Calculations on the Al_Hf–Si_Hf complex in monoclinic HfO2 (charge 0, spin 1/2, about C1 symmetry, nucleus: Hf with 7 O at 2.05 to 2.20 Å, 2.2 Å from the atom with the most spin) with DD-PBE0 on HSE06 geometries (remark: a lower, rearranged state exists) yield a net spin on the atom (in its Voronoi cell) of -0.011 electrons.